Q: What does r²SCAN give for K3W2Co4As6 [I4/mmm]?
A: The total magnetic moment per atom is 0.0 μ_B/atom.

Q: What does PET-MAD give for the (31-2) surface of Hf3Mo2C4 [C2/m]?
A: The MLIP molecular adsorption energy of N2 (MLIP-relaxed structures) is -0.91 eV.